{"formula": "FeHfZrS5", "sg": "P2/c, #13", "xc": "r²SCAN+rVV10", "formation enthalpy [eV/atom]": -1.47}
{"formula": "CuHfSnO5", "sg": "Cmc21, #36", "xc": "r²SCAN+rVV10", "formation enthalpy [eV/atom]": -2.28}
{"formula": "La2GeTe4", "sg": "P-4m2", "xc": "r²SCAN+rVV10", "formation enthalpy [eV/atom]": -1.36}
{"formula": "YCoGe", "sg": "Pnma, #62", "xc": "r²SCAN", "formation enthalpy [eV/atom]": -0.63}